Computed values

Crystal; Space group; Functional; Polycrystalline shear modulus in the Voigt-Reuss-Hill approximation [GPa]; Modulus of elasticity (Hill average) [GPa]; Elastic constant C11 [GPa]; Elastic constant C12 [GPa]; Elastic constant C13 [GPa]; Elastic constant C33 [GPa]
lithium copper gallium selenide (LiCuGa2Se4); #82; PET-MAD-S 1.6 (machine-learned potential); 23.78; 61.63; 70.19; 38.68; 41.07; 70.62